According to optB86b-vdW on r2SCAN geometries, chromium diffusing by the vacancy mechanism in Ni2Al3 in P-3m1 (on Ni's site, paired with a vacancy of Ni) (remark: not checked against measurements) has a binding energy of the solute–vacancy pair (positive values mean binding) of 0.40 eV.

According to optB86b-vdW on r2SCAN geometries, bismuth diffusing by the vacancy mechanism in IrSi in Pnma (on Si's site, paired with a vacancy of Si, axes b < a < c) (remark: not checked against measurements) has a binding energy of the solute–vacancy pair (positive values mean binding) of 0.66 eV.

At the RPBE on r2SCAN geometries level, magnesium diffusing by the vacancy mechanism in MoSi2 in I4/mmm (on Si's site, paired with a vacancy of Si) (remark: not checked against measurements; may not be converged with the cell's size) shows a binding energy of the solute–vacancy pair (positive values mean binding) of -0.14 eV.

According to DFT (r2SCAN), Zr migration by the vacancy mechanism in MoP in P-6m2 (on Mo's site, paired with a vacancy of Mo) (remark: not checked against measurements; a structure wasn't relaxed in its final electronic state) has a binding energy of the solute–vacancy pair (positive values mean binding) of 0.06 eV.

According to DFT (r2SCAN), sodium diffusing by the vacancy mechanism in RhAl in Pm-3m (on Al's site, paired with a vacancy of Al) (remark: not checked against measurements) has a binding energy of the solute–vacancy pair (positive values mean binding) of -0.20 eV.

According to DFT (r2SCAN), platinum diffusing by the vacancy mechanism in Ni2Si in Pnma (on Ni's site, paired with a vacancy of Ni, axes b < a < c) (remark: not checked against measurements) has a binding energy of the solute–vacancy pair (positive values mean binding) of 0.27 eV.

At the RPBE on r2SCAN geometries level, hafnium diffusing by the vacancy mechanism in NiSi in Pnma (on Ni's site, paired with a vacancy of Ni, axes b < a < c) (remark: not checked against measurements; the host rearranges differently round the pair and the lone vacancy) shows a binding energy of the solute–vacancy pair (positive values mean binding) of 0.64 eV.

At the optB86b-vdW on r2SCAN geometries level, Sn migration by the vacancy mechanism in OsAl in Pm-3m (on Os's site, paired with a vacancy of Os) (remark: not checked against measurements) shows a binding energy of the solute–vacancy pair (positive values mean binding) of 0.23 eV.

According to RPBE on r2SCAN geometries, vanadium diffusing by the vacancy mechanism in NiAl in Pm-3m (on Ni's site, paired with a vacancy of Ni) (remark: not checked against measurements) has a binding energy of the solute–vacancy pair (positive values mean binding) of 0.11 eV.

At the DFT (r2SCAN) level, K migration by the vacancy mechanism in VN in P-6m2 (on V's site, paired with a vacancy of V) (remark: not checked against measurements; a structure wasn't relaxed in its final electronic state) shows a binding energy of the solute–vacancy pair (positive values mean binding) of 1.17 eV.

At the RPBE on r2SCAN geometries level, calcium diffusing by the vacancy mechanism in Ru2Al3 in I4/mmm (on Al's site, paired with a vacancy of Al) (remark: not checked against measurements) shows a binding energy of the solute–vacancy pair (positive values mean binding) of 0.56 eV.

According to RPBE on r2SCAN geometries, rhodium diffusing by the vacancy mechanism in Nb2N in P-31m (on Nb's site, paired with a vacancy of Nb) (remark: not checked against measurements) has a binding energy of the solute–vacancy pair (positive values mean binding) of 0.47 eV.

At the RPBE on r2SCAN geometries level, rhenium diffusing by the vacancy mechanism in Mo3Al in Pm-3n (on Mo's site, paired with a vacancy of Mo) (remark: not checked against measurements) shows a binding energy of the solute–vacancy pair (positive values mean binding) of 0.14 eV.

At the PBEsol on r2SCAN geometries level, manganese diffusing by the vacancy mechanism in TaN in P-62m (on Ta's site, paired with a vacancy of Ta) (remark: not checked against measurements; may not be converged with the cell's size) shows a binding energy of the solute–vacancy pair (positive values mean binding) of -0.31 eV.

According to RPBE on r2SCAN geometries, vanadium diffusing by the vacancy mechanism in MoN in Pnma (on Mo's site, paired with a vacancy of Mo, axes b < c < a) (remark: not checked against measurements; the perfect host can distort, which makes this less sure) has a binding energy of the solute–vacancy pair (positive values mean binding) of -0.04 eV.

According to optB86b-vdW on r2SCAN geometries, Ti migration by the vacancy mechanism in RuAl in Pm-3m (starting from Ti on Ru's site and a vacancy of Ru, whose lowest pair has Ti moved to Al's site) (remark: not checked against measurements; the host rearranges differently round the pair and the lone vacancy) has a binding energy of the solute–vacancy pair (positive values mean binding) of 0.49 eV.

At the optB86b-vdW on r2SCAN geometries level, cadmium diffusing by the vacancy mechanism in TiAl3 in I4/mmm (on Al's site, paired with a vacancy of Al) (remark: not checked against measurements; the host rearranges differently round the pair and the lone vacancy; in the lowest pair an atom of Ti has filled the Al vacancy and left its own site empty) shows a binding energy of the solute–vacancy pair (positive values mean binding) of 0.26 eV.

According to RPBE on r2SCAN geometries, Re migration by the vacancy mechanism in ZrSi2 in Cmcm (on Zr's site, paired with a vacancy of Zr, axes c < a < b) (remark: not checked against measurements) has a binding energy of the solute–vacancy pair (positive values mean binding) of 0.38 eV.

According to optB86b-vdW on r2SCAN geometries, bismuth diffusing by the vacancy mechanism in ZrC in Fm-3m (on C's site, paired with a vacancy of C) (remark: not checked against measurements) has a binding energy of the solute–vacancy pair (positive values mean binding) of 0.22 eV.

According to PBEsol on r2SCAN geometries, potassium diffusing by the vacancy mechanism in TiSi in Pnma (on Si's site, paired with a vacancy of Si, axes b < c < a) (remark: not checked against measurements; the host rearranges differently round the pair and the lone vacancy; in the lowest pair an atom of Ti has filled the Si vacancy and left its own site empty) has a binding energy of the solute–vacancy pair (positive values mean binding) of 1.53 eV.

At the RPBE on r2SCAN geometries level, cadmium diffusing by the vacancy mechanism in TaB2 in P6/mmm (on Ta's site, paired with a vacancy of Ta) (remark: not checked against measurements; a structure wasn't relaxed in its final electronic state) shows a binding energy of the solute–vacancy pair (positive values mean binding) of 0.04 eV.

At the PBEsol on r2SCAN geometries level, platinum diffusing by the vacancy mechanism in Ni3Si in Pm-3m (on Ni's site, paired with a vacancy of Ni) (remark: not checked against measurements) shows a binding energy of the solute–vacancy pair (positive values mean binding) of 0.21 eV.

At the RPBE on r2SCAN geometries level, Na migration by the vacancy mechanism in NbB2 in P6/mmm (on Nb's site, paired with a vacancy of Nb) (remark: not checked against measurements) shows a binding energy of the solute–vacancy pair (positive values mean binding) of 0.02 eV.

According to DFT (r2SCAN), yttrium diffusing by the vacancy mechanism in TiC in Fm-3m (on Ti's site, paired with a vacancy of Ti) (remark: not checked against measurements) has a binding energy of the solute–vacancy pair (positive values mean binding) of 1.09 eV.